Calculated properties

AgCuSe2SiTe2Zn (space group P1) was studied in DFT-HSE06, where its average distance from Te to its 4 nearest neighbors equals 2.639 Å. Within DFT-r2SCAN, Ag2GeHgSSe2Te (space group P1) is found to have an average distance from Te to its 4 nearest neighbors of 2.744 Å. Within DFT-PBEsol, Ge2SSnTe3 (space group Cm) is found to have an average distance from Te to its 4 nearest neighbors of 2.951 Å and an average distance from S to its 4 nearest neighbors of 2.586 Å. Be2SeTe (space group Cmmm) was studied in DFT-r2SCAN, where its average distance from Te to its 4 nearest neighbors equals 2.441 Å. Cd2ZnSeTeS (space group Cc) was studied in DFT-HSE06, where its average distance from Te to its 4 nearest neighbors equals 2.785 Å and its average distance from S to its 4 nearest neighbors equals 2.510 Å. Hg6S2SeTe3 (space group P1) was studied in DFT-r2SCAN, where its average distance from Te to its 4 nearest neighbors equals 2.829 Å. Be2Zn4Se2TeS3 (space group Cm) was studied in DFT-HSE06, where its average distance from Te to its 4 nearest neighbors equals 2.489 Å and its average distance from S to its 4 nearest neighbors equals 2.329 Å. Within DFT-PBEsol, Ge2S2SnTe2 (space group Cm) is found to have an average distance from Te to its 4 nearest neighbors of 2.906 Å and an average distance from S to its 4 nearest neighbors of 2.659 Å.